As$_{\mathrm{B}}$ in Al$_{7}$BN$_{8}$ [Cm] (ordered compound, μ$_{i}$ set to the pure elements) was studied in rev-vdW-DF2 with HSE06 band edges (remark: not checked against measurements), where its formation energy with Fermi level in mid gap equals 3.11 eV and its most stable charge with Fermi level in mid gap equals 0.00 e.